Calculated properties

P42/nmc tetragonal ZrO$_{2}$ containing 3.12% magnesium and 6.25% niobium on the metal sites, stress-free, one quasi-random Zr29Nb2MgO64 cell by DFT-LDA (remark: not checked against measurements) => shortest cell edge in the pseudocubic setting 5.025 Å, second-longest pseudocubic lattice parameter 5.027 Å, longest edge of the pseudocubic cell 5.102 Å
antipolar orthorhombic (Pbca) HfO2 with uncompensated vacancies on 1.56% of the O sites, clamped to the polar phase's (111) plane at +2% biaxial strain, in its own lowest orientation, Hf32O63 cell by DFT-LDA (remark: not checked against measurements) => shortest cell edge in the pseudocubic setting 5.003 Å, second-longest pseudocubic lattice parameter 5.028 Å, longest edge of the pseudocubic cell 5.220 Å